DFT results

ordered Al0.5Ga0.5Te (Cm, no. 8) was studied in r2SCAN+D3(BJ), where its crystal density equals 4.712 g/cm3, its ⟨d_NN⟩ equals 2.561 angstrom, its unit-cell edge length a equals 17.80 angstrom, its b-axis lattice constant equals 4.093 angstrom, its unit-cell parameter c equals 10.64 angstrom and its angle β between the conventional lattice vectors a and c equals 106.2 deg.